V3Si5Ge (C2) by RPA@r2SCAN => alloy formation enthalpy from the P6422 parent compounds VSi₂ and VGe₂ 14.78 meV per atom